DFT results

Compound, Space group, Case, Functional, Remark, Result
(110) orthorhombic PtGe2 surface, Pnnm, 4.2 Å thick layer, HSEsol, -, electronic density of states near the Fermi level (within about 0.4 eV) 0.591 states/eV per atom
hexagonal Mg5Au3, P63/mcm, "substitutional Cd on the Mg site (8-fold site), on 1 of 20 sublattice sites", DFT (r2SCAN), doubtful, electronic density of states near the Fermi level (within about 0.4 eV) 0.314 states/eV per atom
La2Ni2GeAs, P-6m2, "Al substituting for Ge, 1 in 4", r2SCAN+rVV10, -, electronic density of states near the Fermi level (within about 0.4 eV) 0.678 states/eV per atom
Cr3Si-type Ti3Pt, -, -, AM05, -, electronic density of states near the Fermi level (within about 0.4 eV) 1.251 states/eV per atom
purple plague (AuAl2), Fm-3m, "Sn substituting for Au, 5% Sn", DFT (PBEsol), -, electronic density of states near the Fermi level (within about 0.4 eV) 0.282 states/eV per atom
Ca2Zn7Al, P-4m2, -, rev-vdW-DF2, -, electronic density of states near the Fermi level (within about 0.4 eV) 0.442 states/eV per atom
monoclinic Au2Zn2Al, P2/c, "neutral Al-on-Zn antisite defect (12-fold site), 30-atom host supercell", DFT (r2SCAN), -, electronic density of states near the Fermi level (within about 0.4 eV) 0.262 states/eV per atom
Cu3Au-type PtCu3, -, "substitutional Hf on the Cu site, on 1 of 24 sublattice sites", r2SCAN+SOC, -, electronic density of states near the Fermi level (within about 0.4 eV) 0.321 states/eV per atom
cubic Hf4BC3, Pm-3m, "neutral vacant Hf site (next to 2 B and 4 C), 32-atom host supercell", DFT (PBEsol), -, electronic density of states near the Fermi level (within about 0.4 eV) 0.314 states/eV per atom
cubic IrCu7, Fm-3m, "neutral vacant Ir site, 32-atom host supercell", DFT (PBEsol), -, electronic density of states near the Fermi level (within about 0.4 eV) 0.491 states/eV per atom
cubic ScCoPdAl, F-43m, "neutral vacant Co site, 32-atom host supercell", DFT (PBEsol), -, electronic density of states near the Fermi level (within about 0.4 eV) 0.571 states/eV per atom; spin polarization P close to the Fermi level 1.98 %; total spin moment per cell 4.355 μ_B; maximum local spin moment 0.729 μ_B
hexagonal Ti2W2AlC3, P-6m2, "substitutional N on the C site (next to 6 Ti), x_N = 16.7%", rVV10, -, electronic density of states near the Fermi level (within about 0.4 eV) 0.526 states/eV per atom
trigonal LaScCu2Ni2, P-3m1, -, vdW-DF-cx, -, electronic density of states near the Fermi level (within about 0.4 eV) 0.667 states/eV per atom
rhombohedral InAlTe3, R3m, -, HSEsol, -, electronic density of states near the Fermi level (within about 0.4 eV) 0.217 states/eV per atom
Mg2ScZrAu2Ag2, P-4m2, -, M11-L, -, electronic density of states near the Fermi level (within about 0.4 eV) 0.552 states/eV per atom
Sc3SnCN, P-3m1, "neutral Sc-on-Sn antisite, 36-atom cell", optB88-vdW, "doubtful: the average over energy may be far from the value at the Fermi level itself, and can even change the other way", electronic density of states near the Fermi level (within about 0.4 eV) 0.431 states/eV per atom
Ca4MgAg, P4/mmm, -, DFT (LDA), -, electronic density of states near the Fermi level (within about 0.4 eV) 0.903 states/eV per atom
AlB2-type MnB2, P6/mmm, "substitutional Lu on the Mn site, on 1 of 8 sublattice sites", vdW-DF2, -, electronic density of states near the Fermi level (within about 0.4 eV) 0.381 states/eV per atom; spin polarization P close to the Fermi level 5.03 %; total spin moment per cell 3.154 μ_B; maximum local spin moment 2.430 μ_B
monoclinic NbW5CN5, Pm, -, hybrid DFT (HSE06), -, electronic density of states near the Fermi level (within about 0.4 eV) 0.344 states/eV per atom
rhombohedral Pt2CuZn, R-3m, -, HSEsol, -, electronic density of states near the Fermi level (within about 0.4 eV) 0.377 states/eV per atom
hexagonal Hf2ZnC, P63/mmc, "substitutional B on the C site, on 1 of 8 sublattice sites", hybrid DFT (HSE06), -, electronic density of states near the Fermi level (within about 0.4 eV) 0.431 states/eV per atom
trigonal Sr3TaTi2O9, P-3m1, "neutral vacant O site (next to 2 Ti), 30-atom host supercell", DFT (PBEsol), -, electronic density of states near the Fermi level (within about 0.4 eV) 0.312 states/eV per atom
La2Pt4AlSi3, C222, -, r2SCAN+rVV10, -, electronic density of states near the Fermi level (within about 0.4 eV) 0.510 states/eV per atom
trigonal Ga2Al6N7P, P3m1, -, SG4, -, electronic density of states near the Fermi level (within about 0.4 eV) 0.068 states/eV per atom